DFT results

When MoSe2 on MoS2 is calculated with r2SCAN+rVV10, the interlayer adhesion energy is 17.46 meV Å⁻², the separation between the two sheets is 3.484 Å and the interface dipole barrier is -0.027 eV.

When TiSi in contact with InGaAs₂(110) is calculated with r2SCAN with HSE06 band edges (remark: this method failed a lab check: a barrier's change between two contacts on one III–V crystal; this method failed a lab check: a barrier's change between two nitrides or other such compounds on Si or Ge), the Ec − EF at the interface is -0.16 eV and the EF − Ev at the interface is 0.68 eV.

We ran r2SCAN on TaV₂ in contact with SiGe(110) and found that its energy per unit interface area is 0.35 J/m2.

When zinc-blende ZnTe(110) on top of orthorhombic GdAlO₃(001) is calculated with r2SCAN+rVV10, the work of separation per unit area is 0.72 J/m2, the d_min (film–substrate) is 1.96 Å and the potential step due to the interface dipole is 0.45 eV.

When cubic SrZrO₃(100) on top of cubic KBr(100) is calculated with r2SCAN+rVV10, the work of separation per unit area is 0.45 J/m2, the d_min (film–substrate) is 2.67 Å and the potential step due to the interface dipole is 0.21 eV.

When the MgSi₃–a-HfO₂ interface is calculated with r2SCAN (remark: a learned potential made the glass), the vacuum work function of the separated metal slab is 3.698 eV and the unrelaxed Wad is 2.300 J/m2.

When trigonal Co₂AlSi₂(01-11) on top of Chevrel-phase Mo₃Te₄(11-20) is calculated with r2SCAN+rVV10, the work of separation per unit area is 0.82 J/m2, the d_min (film–substrate) is 2.38 Å and the contact potential across the interface is -0.35 eV.

We ran r2SCAN with hybrid band edges on the a-SiO₂/Ga₂AsP interface (remark: a learned potential made the glass; this method failed its lab check) and found that its ΔEc (SiO₂ relative to Ga₂AsP) is 3.766 eV and its ΔEv (barrier for holes) is 4.249 eV.

When SiO₂(100) [I-42d] on top of cubic NiAl(110) is calculated with r2SCAN+rVV10 (remark: an idealized interface; this method failed its lab check), the frozen-ion A/C of the interface is -1.0 m²/F and the interface contribution to EOT (frozen ions) is -0.3 Å.

We ran r2SCAN+rVV10 on rhombohedral GeTe(11-20) on top of cubic ZnS(110) and found that its work of separation per unit area is 0.27 J/m2, its d_min (film–substrate) is 2.65 Å and its potential step due to the interface dipole is -0.32 eV.

When an Al₀.₁₈₇₅Ga₀.₈₁₂₅As/GaAs heterostructure, pseudomorphic on GaAs(110) is calculated with HSE06 + SOC, the electron barrier from Al₀.₁₈₇₅Ga₀.₈₁₂₅As into GaAs is -0.125 eV, the hole barrier from Al₀.₁₈₇₅Ga₀.₈₁₂₅As into GaAs is -0.105 eV, the computed band gap Eg of Al₀.₁₈₇₅Ga₀.₈₁₂₅As is 1.534 eV and the computed band gap Eg of GaAs is 1.304 eV.

We ran r2SCAN+rVV10 with HSE06 band edges on the cubic CoGa(111)/InSe(0001) [P-6m2] interface (remark: this method failed a lab check: a barrier's change between two metals on one substrate) and found that its Ec − EF at the interface is 0.03 eV and its EF − Ev at the interface is 1.07 eV.

We ran HSE06 + SOC on GaAs/Al0.25Ga0.75As on GaAs(001) and found that its electron barrier from GaAs into Al₀.₂₅Ga₀.₇₅As is 0.174 eV, its hole barrier from GaAs into Al₀.₂₅Ga₀.₇₅As is 0.146 eV, its computed band gap Eg of GaAs is 1.304 eV and its computed band gap Eg of Al₀.₂₅Ga₀.₇₅As is 1.623 eV. Measurements on the interface of Al0.25Ga0.75As with GaAs find a valence band offset of 90 meV (GaAs's edge is the higher, superlattice, extrapolated to zero pressure, low temperature, photoluminescence under pressure). Measurements on the interface of GaAs with Al0.25Ga0.75As find a conduction band offset of 0.2 eV (in size, approximate composition).

When interfacial O interstitial in C54-TiSi₂(311) on Si(111) (1.3×10¹⁴ per cm²) is calculated with r2SCAN (remark: the contact is strongly strained; an idealized interface; this method failed its lab check), the energy of segregation from the silicon interior to the interface is -0.64 eV, the ΔE_seg from C54-TiSi₂ is -1.80 eV and the difference in impurity formation energy, bulk C54-TiSi₂ minus bulk Si is 1.16 eV.

When ZrNi₂Si₂ in contact with 6H-SiC(0001) is calculated with r2SCAN, the energy per unit interface area is 1.44 J/m2.

When tetragonal LaOCl(001) on top of tetragonal WSi₂(101) is calculated with r2SCAN+rVV10 (remark: an idealized interface; this method failed its lab check), the frozen-ion A/C of the interface is 6.6 m²/F and the interface contribution to EOT (frozen ions) is 2.3 Å.